Crystal & Space group & Case & Method & Remark & Result \\
\hline
cyclopentadienylrhodium (RhCp) adlayer on Rh(100) & - & lateral cell area: 1.82 nm² & rev-vdW-DF2 & - & work function (2.8 per nm²) 4.09 eV; mean Bader charge per adsorbate (2.8 per nm²) 0.08 e; work function (3.3 per nm²) 3.86 eV; mean Bader charge per adsorbate (3.3 per nm²) -0.04 e; work function (3.9 per nm²) 3.73 eV; mean Bader charge per adsorbate (3.9 per nm²) -0.04 e \\
Ge adatom on Ni(111) & - & - & r2SCAN+rVV10 & not checked against measurements & adsorption energy from the free atom (negative if bound) -4.837 eV \\
β-Si$_3$N$_4$(0001) with surface densities of 6.0 nm⁻² for NH$_2$ and 6.0 nm⁻² for NH & - & band of the rock of NH2 bonded to N (mixed with the bend of NH bonded to Mo and N; wag of NH2 bonded to two Si; one mode per cell) at the reacting site after the step N-MoF5* + N2H4 → N-MoF4(NHNH2)* + HF (earlier: MoF6 binds at N-H and loses F as HF; one surface proton had also moved), A$_{cell}$ = 1.5 nm² & rev-vdW-DF2 & such values missed their lab check in r2SCAN+rVV10; the product may have lower forms & harmonic wavenumber 1187 cm-1 \\
α-cristobalite SiO$_2$(101) with single silanols (one OH per surface Si) at 4.9 per nm² & - & reaction Co(CO)3(NO) → Co(CO)2(NO)* + CO (neutral ligand's displacement), lateral cell area of 1.63 nm² & transition-state theory on ωB97M-V//r2SCAN+rVV10 & not checked against measurements; its electronic state is in doubt & log10 of the rate constant of crossing the barrier in s⁻¹ (from the adsorbed state, 300 °C) 4.7; log10 of the rate constant of crossing the barrier in s⁻¹ (from the adsorbed state, 400 °C) 6.0 \\
HfF4(-111) & - & reaction Hf* + 4 F* + 2 Ga(NMe2)3(g) → Hf vacancy + HfF2(NMe2)2(g) + 2 GaF(NMe2)2(g) at a top Hf atom (originally bonded to 6 F), 1.78 nm² cell & rev-vdW-DF2//r2SCAN+rVV10 & r2SCAN+rVV10 missed its lab check on which materials etch & overall reaction energy per atom removed 3.13 eV \\
HfZrO4 & Pc & Al on Hf's site next to Ga on Hf's site, polar orthorhombic phase, Hf and Zr in alternate (001) planes, charge -1, spin 1/2, about C1 symmetry, nucleus: Zr with 7 O at 2.02 to 2.31 Å, 2.22 Å from the atom with the most spin & hybrid DFT (HSE06) & this charge is never the stable one; the isotropic part lacks core polarization & axial ⁹¹Zr hyperfine coupling b (A∥ = a + 2b) -0.52 MHz \\
aqueous cleavage of the Ge-O bond of Ge(GeH3)3-OGeH3 (a cluster model of germanium's native oxide) by acid hydrolysis with H3O⁺ & - & 3 additional explicit water molecules, 1 M etchant, associative mechanism & r2SCAN-D4/SMD//B3LYP-D4 & this method missed its lab check; the change with temperature is unreliable; rough, as its top isn't a saddle & log10 of the Eyring rate per bond in s⁻¹ (80 °C, 1 mol/L of etchant) 5.0; log10 of the Eyring rate per bond in s⁻¹ (160 °C, 1 mol/L of etchant) 4.8 \\
Si dangling bond (backed by two Si and one O) with B in place of the Si near the interface of HfO2/SiO2 on Si(001) & - & 0.5 Å inside the Si from interface 4, where its bottom (001) surface meets SiO$_2$ & DFT (r2SCAN) & one site in one model; not checked against measurements & passivation reaction energy (negative if exothermic) exchanging atoms with α-rhombohedral B and Si (Fermi level at mid-gap of Si) -0.29 eV \\
amorphous indium-gallium oxide (2:1 In:Ga) & - & O atom (bonded to 3 In; 2.82 Å from the defect) at interstitial H (charge -1; as H on metal; nearest metals Ga at 1.7 Å, In at 1.9 Å, In at 2.9 Å, In at 3.2 Å and Ga at 3.6 Å) & HSE06 on r2SCAN geometries & such values missed their lab check; a learned potential made the glass; usually not the lowest form at this charge & quadrupole coupling C_Q of ¹⁷O 5.87 MHz \\
gas-phase oxygen transfer IrCp + N2O → IrOCp + N2 & - & - & ωB97X-D3(BJ) & - & Hirshfeld charge on the Ir in the first reactant 0.05 e; N-O distance (reacting bond in the second reactant) 1.18 Å; N-O Mayer bond order (reacting bond in the second reactant) 1.74; Hirshfeld charge on the N at the reaction site in the second reactant 0.22 e \\
GaAl7N8 & Cm & Pd on Ga's site, an ordered alloy, with the pure elements as reservoirs & rev-vdW-DF2 with HSE06 band edges & not checked against measurements & formation energy with Fermi level in mid gap 5.39 eV; most stable charge with Fermi level in mid gap 0.00 e \\
3C-SiC & F-43m & Al on Si's site next to B on Si's site, 3C polytype, charge -1, spin 1/2, about Cs symmetry, nucleus: Si with 4 C at 1.88 to 1.90 Å, 1.89 Å from the atom with the most spin, mean of 2 alike & DD-PBE0 on HSE06 geometries & - & net spin on the atom (in its Voronoi cell) 0.006 electrons \\
palladium silicide & P$\bar{6}$2m & Zn at the Pd position, most stable of the symmetry-inequivalent sites, chemical-potential limits from the pure elements or the onset of spontaneous vacancies, other compounds neglected & DFT (r2SCAN) & not checked against measurements & solution energy (Pd-rich, Zn from bulk Zn) 0.80 eV; solution energy (Si-rich, Zn from bulk Zn) -0.24 eV \\
bare monoclinic HfO2(-111) & - & surface O atom (bonded to 3 Hf, and to Zr of the adsorbate; 0.4 Å below the adsorbate-free surface's top heavy atom) beside intact adsorbed Zr(NMe2)4, coverage 0.76 per nm² & PBEsol ΔSCF on r2SCAN+rVV10 geometries & its lab check passed, but had no case like this & core-level O 1s binding energy (from the vacuum level of the adsorbate-free surface, calibrated to one measured line) 535.39 eV; core-level O 1s binding-energy shift (relative to the substrate's own line) -0.27 eV \\
a single Co adatom on Cu(100) with Au in a quarter of its top layer & - & - & r2SCAN+rVV10 & the added element's arrangement is assumed & distance to the nearest Cu atom (at its lowest site) 2.37 Å; height above the clean surface's outermost atom (at its lowest site) 1.49 Å; Bader charge (at its lowest site) 0.26 e; magnitude of its Hirshfeld spin moment (at its lowest site) 2.14 μB \\
amorphous 1:3:6 indium-gallium-zinc oxide & - & Zn atom (bonded to 5 O; to 4 O without the defect; 3.13 Å from the defect) at an O vacancy (charge +2; the missing O was bonded to 1 In and 3 Zn; nearest metals Zn at 2.2 Å, Zn at 2.2 Å, Zn at 2.3 Å, In at 2.4 Å and Zn at 3.0 Å) & HSE06 on r2SCAN geometries & such values missed their lab check; a learned potential made the glass; includes a lasting rearrangement of the glass & quadrupole coupling C_Q of ⁶⁷Zn 23.9 MHz \\